Compound; Space group; Case; Method; Remark; Result
tetragonal LaAuGa6; P4/mmm, No. 123; -; r²SCAN; -; lowest optical phonon frequency at Γ (imaginary shown as negative) 49.71 cm-1
cubic TiCr2; Fd-3m, No. 227; +3% biaxial strain in the (001) plane, other dimensions held; HSEsol; -; lowest optical phonon frequency at Γ (imaginary shown as negative) 222.2 cm-1
rhombohedral ordered In0.25Ga0.75N; R3m, No. 160; -; SevenNet-0 (machine-learned potential); -; lowest optical phonon frequency at Γ (imaginary shown as negative) 76.70 cm-1
rhombohedral potassium azide (KN3); R-3m, No. 166; -; r²SCAN; -; lowest optical phonon frequency at Γ (imaginary shown as negative) 124.7 cm-1
orthorhombic TiRhPdAg; Pmmm, No. 47; on the lattice of ZrRhPdAg; HSE12; -; lowest optical phonon frequency at Γ (imaginary shown as negative) -113.0 cm-1
InB3Sb2As2; Amm2; -4.5% biaxial strain in the (001) plane; MACE-MPA-0 (machine-learned potential); -; lowest optical phonon frequency at Γ (imaginary shown as negative) 40.66 cm-1
orthorhombic Ba6Sr2MgCa3; Imm2, No. 44; -; GAM; -; lowest optical phonon frequency at Γ (imaginary shown as negative) 25.44 cm-1
trigonal InSnSb; P3m1, No. 156; -0.75% uniaxial strain along [0001]; r²SCAN; -; lowest optical phonon frequency at Γ (imaginary shown as negative) 76.13 cm-1
cubic MgRuIrSn; F-43m, No. 216; -; HSE; -; lowest optical phonon frequency at Γ (imaginary shown as negative) 163.9 cm-1
orthorhombic HfZr2Co3Zn3In3; Imm2, No. 44; +0.5% biaxial strain in the (001) plane; PET-MAD-S 1.6 (machine-learned potential); -; lowest optical phonon frequency at Γ (imaginary shown as negative) 51.52 cm-1
cubic Li2ZnSi; F-43m, No. 216; -; GGA-PBEsol; -; lowest optical phonon frequency at Γ (imaginary shown as negative) 225.9 cm-1
tetragonal WRh2Al; P4/mmm, No. 123; -; DFT-LDA; -; lowest optical phonon frequency at Γ (imaginary shown as negative) 145.4 cm-1
tetragonal SrNi2In2; I4/mmm, No. 139; -; GGA-PBEsol; -; "lowest optical phonon frequency at Γ (imaginary shown as negative) 99.60 cm-1; basal-plane ρe-ph at 300 K 11.58 μΩ-cm; phonon-induced electrical resistivity in the c direction at 300 K 13.76 μΩ-cm; λep 0.291; conduction-electron mean free path at 300 K 9.753 nm"
rhombohedral MgBi2HfO6; R3, No. 146; -; HSE; -; lowest optical phonon frequency at Γ (imaginary shown as negative) 72.21 cm-1
triclinic H2InF5; P1, No. 1; -; rVV10; -; lowest optical phonon frequency at Γ (imaginary shown as negative) 75.28 cm-1
orthorhombic ordered Sn0.25Ge0.375Si0.375; Cmm2, No. 35; -; DFT-LDA; -; lowest optical phonon frequency at Γ (imaginary shown as negative) 65.91 cm-1
tetragonal YMn2Ga2C; P4/mmm, No. 123; -3% uniaxial strain along [100]; MACE-MPA-0 (machine-learned potential); -; lowest optical phonon frequency at Γ (imaginary shown as negative) -55.26 cm-1
tetragonal TaRhNiLi; I-4m2, No. 119; on the lattice of TaRhNiCu; r²SCAN; -; lowest optical phonon frequency at Γ (imaginary shown as negative) 149.1 cm-1
rhombohedral PdNiO2; R-3m, No. 166; +1% biaxial strain in the (0001) plane; r²SCAN; -; lowest optical phonon frequency at Γ (imaginary shown as negative) 146.5 cm-1
Cd4Al; Immm; -; PET-OMAD-S (machine-learned potential); -; lowest optical phonon frequency at Γ (imaginary shown as negative) 43.96 cm-1
ZrTiSi2; Pmn21; -; SevenNet-l3i5 (machine-learned potential); -; lowest optical phonon frequency at Γ (imaginary shown as negative) 141.6 cm-1
monoclinic CuC2N2S2; C2/m, No. 12; -; rVV10; -; lowest optical phonon frequency at Γ (imaginary shown as negative) -58.89 cm-1
rhombohedral TiRuO3; R-3, No. 148; -; MACE-MPA-0 (machine-learned potential); doubtful: it relaxed to a cell whose proportions differ from the given one's by over 8%; lowest optical phonon frequency at Γ (imaginary shown as negative) 118.2 cm-1
rhombohedral rubidium niobate (RbNbO3); R3m, No. 160; -; r²SCAN; -; lowest optical phonon frequency at Γ (imaginary shown as negative) 164.5 cm-1
monoclinic Ca4O3F2; C2/m, No. 12; -; PET-OMAD-S (machine-learned potential); -; "lowest optical phonon frequency at Γ (imaginary shown as negative) 129.7 cm-1; average lattice thermal conductivity at 300 K 6.120 W/(m K); orientation-averaged phonon thermal conductivity at 300 K for isotopically pure material 6.163 W/(m K)"
cubic Hf2PdAg; Fm-3m, No. 225; -; HSE; -; lowest optical phonon frequency at Γ (imaginary shown as negative) 26.66 cm-1
tetragonal TiCoSi; P4/nmm, No. 129; at 15 GPa; SevenNet-l3i5 (machine-learned potential); -; lowest optical phonon frequency at Γ (imaginary shown as negative) 142.9 cm-1
trigonal ScSnIO6; P312, No. 149; -; WC; doubtful: it relaxed to a cell whose proportions differ from the given one's by over 8%; lowest optical phonon frequency at Γ (imaginary shown as negative) 83.70 cm-1
CsKPdGe2; P-6m2; +1% biaxial strain in the (10-10) plane; r²SCAN; -; lowest optical phonon frequency at Γ (imaginary shown as negative) 22.77 cm-1
orthorhombic VPd2; Immm, No. 71; -0.8% uniaxial strain along [001]; HSE; -; lowest optical phonon frequency at Γ (imaginary shown as negative) 136.5 cm-1
γ-P3N5; Imm2; -; r²SCAN; -; "lowest optical phonon frequency at Γ (imaginary shown as negative) 252.8 cm-1; average lattice thermal conductivity at 300 K 88.92 W/(m K); orientation-averaged phonon thermal conductivity at 300 K for isotopically pure material 89.10 W/(m K)"
tetragonal SnGe2SiS8; P-4, No. 81; on the lattice of SnGe2SiSe8; r²SCAN; -; lowest optical phonon frequency at Γ (imaginary shown as negative) 49.75 cm-1